First-principles data

Within HSE06 ΔSCF on HSE06+D3(BJ) geometries, an O atom (bonded to 3 Hf at 2.04 to 2.51 Å; 1.9 Å from the defect's centre; 2.8 Å into the amorphous HfO2 from the interface) at an O vacancy (charge +2; 2.1 Å into the amorphous HfO2 from the interface) in a stack of a-HfO₂-coated WS₂ monolayer (remark: atoms' shifts narrowly missed their lab check; one small model of the interface; includes a wider rearrangement of the stack) is found to have an O 1s core-electron binding energy shift (ΔCEBE), zeroed at the interior average of the amorphous HfO₂ film without the defect of 0.44 eV. A Si–F defect pair (SiY–FO) in cubic yttria in Ia3̄ (charge +2, on the Y site with 6 O at 2.25 to 2.33 Å, atom: O with 1 Si at 1.69 Å and 3 Y at 2.42 to 2.54 Å, 1.7 Å from the defect) was studied in PBEsol ΔSCF on r2SCAN geometries (remark: such values missed their lab check), where its O 1s core-level shift relative to the perfect crystal equals 1.61 eV. An O atom (bonded to C; O-C 1.14 Å; one of 5 alike) of intact adsorbed dicobalt hexacarbonyl tert-butylacetylene on adsorbate-free Ge(100) with buckled Ge-Ge dimers in a p(2×2) arrangement (surface coverage 0.78 nm⁻²) was studied in PBEsol ΔSCF on r2SCAN+rVV10 geometries (remark: not checked against measurements; partly dissociated, with a bond stretched by over 18%; less sure, as electrons probably drifted into a level that the hole pulls down), where its core-level O 1s binding-energy shift (relative to O bonded to C in gaseous CCTBA) equals -1.34 eV. Within r2SCAN ΔSCF on r2SCAN+rVV10 geometries, a surface O atom (bonded to O and 4 La; 2.1 Å below the adsorbate-free surface's top heavy atom) beside reacted SF6 (split into F4S (on La) and 2 × F (on La)) on hexagonal La₂O₃ with a bare (0001) surface (surface coverage 0.83 nm⁻²) (remark: its lab check passed, but had no case like this; the substrate's O line converged slowly; other products may be lower; a little less sure, as it converged slowly) is found to have a ΔBE(O 1s) vs. the substrate peak of 3.03 eV and a screening component of the substrate-referenced oxygen 1s binding-energy shift of 0.35 eV. Within HSE06 ΔSCF, an O atom (bonded to 1 H at 0.98 Å, 1 Ga at 1.96 Å, 1 Zn at 1.97 Å and 1 In at 2.26 Å; bonded to the added H; 4.9 Å into the amorphous InGaZnO4 from the interface) at an O vacancy with added 2 H (charge +4; 5.5 Å into the amorphous InGaZnO4 from the interface) in a stack of non-crystalline HfO₂ layer over a non-crystalline InGaZnO₄ underlayer (remark: atoms' shifts narrowly missed their lab check; one small model of the interface; includes a wider rearrangement of the stack; atoms move off their sites; the passivant doesn't stay bonded at the defect) is found to have an O 1s core-electron binding energy shift (ΔCEBE), zeroed at the interior average of the amorphous InGaZnO₄ film without the defect of 1.99 eV. An O atom (in C4H10AlO3; bonded to 2 O) of the adsorbed product of the step O-AlEt2* + O3 → O-AlEt(CH2CH2-OOOH)* (earlier: AlEt3 monomer binds at O-H and loses Et as C2H6) on hydroxylated α-Al2O3(0001), with 15.3 bridging OH per nm² (coverage 0.73 per nm²) was studied in HSE06 ΔSCF on r2SCAN+rVV10 geometries (remark: not checked against measurements; the product may have lower forms; less sure, as electrons probably drifted into a level that the hole pulls down), where its O 1s CLS vs. O bonded to 2 O in gas-phase O₃ equals -8.18 eV. An O atom (bonded to C) of gaseous formic acid (HCOOH) (free molecule) was studied in all-electron r2SCAN ΔSCF on r2SCAN+rVV10 geometries, where its O 1s binding energy shift relative to O bonded to 2 H in gas-phase H₂O equals -1.05 eV. Within r2SCAN ΔSCF on HSE06 geometries, an O atom (bonded to 3 Al at 1.76 to 1.84 Å; 2.2 Å from the defect's centre; 2.8 Å into the amorphous Al2O3 from the interface) at an O vacancy (charge +2; 4.4 Å into the amorphous Al2O3 from the interface) in a stack of amorphous Al2O3 on β-Ga2O3(-201) (remark: atoms' shifts narrowly missed their lab check; one small model of the interface; the glass has partly ordered) is found to have an O 1s chemical shift relative to the same atom in the absence of the defect of 2.29 eV. Within PBEsol ΔSCF on r2SCAN+rVV10 geometries, an O atom (bonded to O and 2 Hf of the surface) of adsorbed atomic O on bare monoclinic HfO2(001) (coverage 0.95 per nm²) (remark: not checked against measurements; the surface is metastable, as it has a lower form; less sure, as electrons probably drifted into a level that the hole pulls down) is found to have an O 1s binding energy shift relative to O bonded to 2 H in gas-phase H₂O of -1.99 eV. An O atom (neighbours In at 2.06 Å (which has 6 O), In at 2.11 Å (6 O), In at 2.20 Å (6 O), In at 2.27 Å (5 O)) in amorphous In-Ga-O with In:Ga = 3:1 (defect-free quenched configuration #5) was studied in LAK ΔSCF on r2SCAN geometries (remark: not checked against measurements; a learned potential made the glass), where its O 1s XPS binding energy shift vs. the mean over O atoms in the defect-free film equals 0.22 eV. Within LAK ΔSCF on r2SCAN geometries, an O atom (of a hydroxyl; neighbours Ga at 1.96 Å (which has 5 O), Ga at 1.98 Å (3 O), In at 2.42 Å (5 O); H at 1.019 Å; 1.02 Å from the defect) at interstitial H (charge -1; as a hydroxyl; nearest metals Ga at 2.3 Å, In at 2.5 Å, Ga at 2.5 Å, In at 2.6 Å and In at 2.9 Å) in amorphous phase of In-Ga-Zn-O with 3:2:1 cation stoichiometry (remark: a learned potential made the glass; metals trap two of the electrons, and in HSE06 such forms are almost never as stable as charge +1; includes a lasting rearrangement of the glass; without the cell's charged background, about 0.2 eV higher per unit of positive charge) is found to have an O 1s XPS binding energy shift vs. the mean over O atoms in the defect-free film of 1.41 eV. Within HSE06 ΔSCF on r2SCAN geometries, an O atom (of a hydroxyl; neighbours Zn at 2.07 Å (which has 5 O), Zn at 2.17 Å (4 O), In at 2.21 Å (5 O); H at 0.982 Å; 0.98 Å from the defect) at interstitial H (charge -1; as a hydroxyl; nearest metals In at 2.4 Å, In at 2.5 Å, Zn at 2.6 Å, Zn at 2.8 Å and In at 3.0 Å) in amorphous In-Zn-O with In:Zn = 1:3 (remark: a learned potential made the glass; it may ionize in a larger cell; metals trap two of the electrons, and in HSE06 such forms are almost never as stable as charge +1; without the cell's charged background, about 0.2 eV higher per unit of positive charge) is found to have an O 1s XPS binding energy shift vs. the mean over O atoms in the defect-free film of 0.99 eV. An O atom (bonded to 2 Si at 1.61 to 1.63 Å with an angle of 140°; 1.6 Å from the defect's centre; 2.9 Å into the amorphous SiO2 from the interface) at a Si dangling bond (backed by three O) (charge 0; spin moment 1 μB; 3.3 Å into the amorphous SiO2 from the interface) in a stack of SiO₂-on-Si(001) system compressed by 1.5% along both in-plane axes was studied in HSE06 ΔSCF (remark: atoms' shifts narrowly missed their lab check; one small model of the interface; the mean of any spin-split line), where its O 1s core-electron binding energy shift (ΔCEBE), zeroed at the interior average of the amorphous SiO₂ film without the defect equals -0.39 eV. Within r2SCAN ΔSCF on HSE06 geometries, an O atom (bonded to 3 Al at 1.82 to 1.88 Å; 4.3 Å from the defect's centre; 4.4 Å into the amorphous Al2O3 from the interface at the N face (000-1) of GaN) at interstitial H (charge +1; 2.6 Å into the amorphous Al2O3 from the interface at the Ga face (0001) of GaN) in a stack of Al₂O₃ film on the GaN(0001) substrate (remark: atoms' shifts narrowly missed their lab check; one small model of the interface; the glass has partly ordered) is found to have an O 1s core-electron binding energy shift (ΔCEBE), zeroed at the interior average of the amorphous Al₂O₃ film without the defect of 0.26 eV. An O atom (in C4H12O4Ti; bonded to C and Ti, and to Si of the surface) of reacted Ti(OMe)4 (turned into C4H13O5Ti (with OH from the slab, on Si)) on Si(100)-(2×1), with one OH and one H on each dimer, and every OH on the same side of the row (coverage 0.85 per nm²) was studied in r2SCAN ΔSCF on r2SCAN+rVV10 geometries (remark: not checked against measurements; the surface is metastable, as it has a lower form; other products may be lower), where its core-level O 1s binding-energy shift (relative to O bonded to C and Ti in gaseous Ti(OMe)4) equals 0.13 eV, its initial-state part of the O 1s shift (relative to O bonded to C and Ti in gaseous Ti(OMe)4) equals 1.54 eV and its final-state (screening) part of the O 1s shift (relative to O bonded to C and Ti in gaseous Ti(OMe)4) equals -1.41 eV. An O atom (bonded to 2 Al at 1.71 to 1.72 Å with an angle of 167°; 3.3 Å from the defect's centre; 4.7 Å into the amorphous Al2O3 from the interface) at an O vacancy with added 2 H (charge +4; 2.0 Å into the amorphous Al2O3 from the interface) in a stack of amorphous Al2O3 on amorphous SiO2 was studied in r2SCAN ΔSCF on HSE06 geometries (remark: atoms' shifts narrowly missed their lab check; one small model of the interface; includes a wider rearrangement of the stack; an unsure alignment; atoms move off their sites; the passivant doesn't stay bonded at the defect), where its O 1s chemical shift relative to the same atom in the absence of the defect equals 2.45 eV.